Calculations on ordered Ge₁.₅Si₀.₅C [P3m1, no. 156] (pressure: 1 GPa) with r2SCAN+rVV10 yield a volume of 15 Å³ per atom.